[r2SCAN+rVV10] monoclinic Rb2SiSeS2 (space group C2/m, no. 12): hole effective mass along b = 1.2 m₀, hole mass 11° off the ab-plane normal = 1.7 m₀, hole effective mass mh* at 11° from [100] = 4.3 m₀
[r2SCAN meta-GGA] triclinic BaInBF6 (space group P1, no. 1): hole effective mass mh* at 8° from [100] = 3.0 m₀, effective hole mass along a direction 8 degrees from the crystallographic b axis = 4.6 m₀
[r2SCAN+rVV10] monoclinic C5H9N9 (space group P2_1/m, no. 11): out-of-plane hole effective mass (⊥ ab) = 1.9 m₀, hole effective mass along b = 3.5 m₀, hole effective mass along [100] = 16 m₀
[r2SCAN meta-GGA] monoclinic AlScBa2O5 (space group Cm, no. 8): hole effective mass along b = 1.1 m₀
[r2SCAN meta-GGA] monoclinic CdCu2SiTe2S2 (space group C2, no. 5): hole mass 22° off the ab-plane normal = 0.26 m₀, hole effective mass along b = 0.62 m₀, hole effective mass along a direction 3° from [10−1] = 2.5 m₀
[r2SCAN+rVV10] monoclinic C16H12Cu2HgI4N2S (space group C2/c, no. 15): hole mass 13° off the ab-plane normal = 13 m₀, hole effective mass mh* at 13° from [100] = 24 m₀, hole effective mass along b = 42 m₀
[r2SCAN meta-GGA] PbSO3 (space group P21/m): hole effective mass at 4 degrees from the crystallographic c direction = 1.2 m₀, hole effective mass mh* at 4° from the (100) normal = 1.9 m₀, hole effective mass along b = 5.1 m₀
[r2SCAN meta-GGA] MnGeN2 (space group Pna21): c-axis hole mass mh,c = 0.71 m₀, hole effective mass along b = 3.6 m₀, hole effective mass along [100] = 8.2 m₀
[r2SCAN meta-GGA] columbite Nb2CuO6: c-axis hole mass mh,c = 7.1 m₀, hole effective mass along [100] = 10 m₀, hole effective mass along b = 32 m₀
[r2SCAN+rVV10] Cs2Li2TiSe4 (space group C222): c-axis hole mass mh,c = 0.94 m₀, hole effective mass along b = 0.97 m₀, hole effective mass along [100] = 1.5 m₀
[r2SCAN meta-GGA] tetragonal Nb2BaO6 (space group P4/m, no. 83): hole eff. mass (ab plane) = 22 m₀, c-axis hole mass mh,c = 1.2 m₀
[r2SCAN meta-GGA] orthorhombic HgOHF (space group P2_12_12_1, no. 19): c-axis hole mass mh,c = 1.8 m₀, hole effective mass along b = 1.9 m₀, hole effective mass along [100] = 2.8 m₀
[r2SCAN+rVV10] triclinic Tm2(C2O4)3·6H2O (space group P-1, no. 2): hole effective mass along a direction 12° from [1−10] = 5.2 m₀, hole effective mass along a direction 16° from [110] = 21 m₀
[r2SCAN meta-GGA] SbO2F (space group Pnna): hole effective mass along b = 2.0 m₀, c-axis hole mass mh,c = 3.8 m₀, hole effective mass along [100] = 8.6 m₀
[r2SCAN+U] triclinic VO2 (space group P-1, no. 2): hole effective mass mh* at 22° from the (100) normal = 3.6 m₀, hole effective mass along a direction 3° from [01−1] = 7.6 m₀, hole effective mass along a direction 12° from [111] = 20 m₀
[r2SCAN meta-GGA] Li8OBr3Cl3 (space group R-3m): hole eff. mass (ab plane) = 1.3 m₀, c-axis hole mass mh,c = 4.8 m₀
[r2SCAN meta-GGA] KNa2LiH4 (space group Cmcm): hole effective mass along [100] = 1.2 m₀, c-axis hole mass mh,c = 3.2 m₀, hole effective mass along b = 4.3 m₀
[r2SCAN+rVV10] monoclinic C12H19NO4 (space group P2_1, no. 4): hole effective mass along b = 17 m₀, hole effective mass along [100] = 28 m₀
[r2SCAN+rVV10] monoclinic Tl3LiS2 (space group C2/m, no. 12): hole effective mass at 14 degrees from the crystallographic c direction = 0.59 m₀, hole effective mass mh* at 14° from the (100) normal = 1.9 m₀, hole effective mass along b = 3.9 m₀
[r2SCAN meta-GGA] trigonal In2Ba3TeO9 (space group P-3m1, no. 164): hole eff. mass (ab plane) = 2.1 m₀
[r2SCAN meta-GGA] Gd2(CN2)3 (space group R-3c): hole eff. mass (ab plane) = 4.0 m₀, c-axis hole mass mh,c = 2.1 m₀
[r2SCAN+rVV10] rhombohedral ZrSc3Ag3Te8 (space group R-3m, no. 166): hole eff. mass (ab plane) = 0.17 m₀, c-axis hole mass mh,c = 1.0 m₀
[r2SCAN meta-GGA] Nd2Zr2O5S2 (space group I4/mmm): hole eff. mass (ab plane) = 0.48 m₀
[r2SCAN+rVV10] rhombohedral PtAg2Cl6 (space group R-3, no. 148): hole eff. mass (ab plane) = 2.9 m₀, c-axis hole mass mh,c = 34 m₀
[r2SCAN+rVV10] monoclinic C13H14Cl2N2Zn (space group P2_1/m, no. 11): hole effective mass mh* at 3° from [100] = 14 m₀, hole effective mass along b = 25 m₀, hole mass 3° off the ab-plane normal = 34 m₀
[r2SCAN meta-GGA] rhombohedral TlAsF6 (space group R-3, no. 148): hole eff. mass (ab plane) = 4.7 m₀, c-axis hole mass mh,c = 3.0 m₀
[r2SCAN+rVV10] tetragonal LaPb2NaS4 (space group I4/mmm, no. 139): hole eff. mass (ab plane) = 0.16 m₀, c-axis hole mass mh,c = 0.26 m₀
[r2SCAN meta-GGA] trigonal SnTi2O6 (space group P-31m, no. 162): hole eff. mass (ab plane) = 6.7 m₀, c-axis hole mass mh,c = 0.65 m₀
[r2SCAN meta-GGA] Li2CdSiS4 (space group Pmn21): hole effective mass along [100] = 0.74 m₀, c-axis hole mass mh,c = 3.4 m₀, hole effective mass along b = 7.9 m₀
[r2SCAN+U] trigonal CrZnAgF6 (space group P-31c, no. 163): hole eff. mass (ab plane) = 12 m₀, c-axis hole mass mh,c = 4.5 m₀
[r2SCAN meta-GGA] monoclinic PuAcBa2O6 (space group P2_1/c, no. 14): c-axis hole mass mh,c = 8.0 m₀, hole effective mass along b = 14 m₀
[r2SCAN+rVV10] monoclinic Ca4AsSe2I (space group P2/m, no. 10): hole effective mass along b = 0.24 m₀, hole effective mass along a direction 15° from [101] = 1.7 m₀, hole effective mass along a direction 15° from [10−1] = 2.5 m₀